Calculated properties

compound; functional; remark; result
a single Al adatom on Cu(110) under 3% of biaxial compression; transition-state theory on RPBE with r²SCAN+rVV10's prefactor; "not checked against measurements; the adatom is metastable, as it's lower once it enters or rearranges the surface; the prefactor is assumed, and may be tenfold off; only a scale, as the barrier is under 3 kT"; "rate constant kex(250 °C) per path for exchange with a surface atom 7.9e+11 s⁻¹; rate constant kex(400 °C) per path for exchange with a surface atom 1.3e+12 s⁻¹"
Mn adatom on Al(110); transition-state theory on r²SCAN+rVV10; "this method missed its lab check on barriers; the adatom is metastable, as it's lower once it enters or rearranges the surface; the prefactor is assumed, and may be tenfold off"; "rate constant kex(25 °C) per path for exchange with a surface atom 200000 s⁻¹; rate constant kex(100 °C) per path for exchange with a surface atom 5.9e+06 s⁻¹; rate constant kex(250 °C) per path for exchange with a surface atom 2.8e+08 s⁻¹; rate constant kex(400 °C) per path for exchange with a surface atom 2.4e+09 s⁻¹"
Rh adatom on Pt(100); transition-state theory on RPBE with r²SCAN+rVV10's prefactor; "the same calculation in r2SCAN+rVV10 missed its lab check on barriers; functionals disagree on its spin; the prefactor is assumed, and may be tenfold off"; "rate constant kex(25 °C) per path for exchange with a surface atom 940000 s⁻¹; rate constant kex(100 °C) per path for exchange with a surface atom 1.9e+07 s⁻¹; rate constant kex(250 °C) per path for exchange with a surface atom 6.1e+08 s⁻¹; rate constant kex(400 °C) per path for exchange with a surface atom 4.1e+09 s⁻¹"